Task: estimate the r2SCAN+rVV10 result for Mn3Se2S (Pmmn).
Answer: largest local moment 4.26 Bohr magnetons, μ_0M 0.00 T and energy advantage of parallel spin alignment over the best alternative arrangement -205 meV per magnetic atom

Q: What does DFT-r2SCAN give for chalcopyrite-type copper iron diselenide?
A: The density ρ is 5.46 g/cm³, the decomposition energy ΔE_d (compound minus competing phases) is 29 meV per atom and the cohesion energy is 3.76 eV per atom.
Experiment gives it a density of 5.45 g/cm³ (eskebornite, X-ray density).

Task: estimate the DFT-r2SCAN result for NiCo₃ (Pm3̄m).
Answer: bulk modulus B 214 GPa

Q: What does r2SCAN+U+rVV10 give for InCoTeO₅ (P2₁/c)?
A: The density ρ is 6.60 g/cm³ and the decomposition energy ΔE_d (compound minus competing phases) is 29 meV per atom.